First-principles data

According to r2SCAN+D3(BJ), tetragonal SrHg₃Ga (I4mm) (in the SrZn₃Ga lattice) has a D(E) averaged from about 0.2 eV below to about 0.2 eV above EF of 0.338 states/eV per atom. At the PBEsol+U level, GdPb3 (R-3m) shows a net magnetization of 1.82 μB/atom. At the r²SCAN level, Ti6Al3CN2 (C2/m) shows a D_calc of 4.218 g/cm3, an average nearest-neighbor distance of 2.275 Å, a lattice constant a of 5.200 Å, a lattice parameter b of 9.005 Å, a unit-cell parameter c of 7.079 Å and a β (conventional cell) of 104.2 degrees. According to r²SCAN, trigonal ScGeIO₆ (P312) has a ΔHf of -1.38 eV per atom.